SrCaO2 in I41/amd
functional: HSE06
calculated band gap: 5.02 eV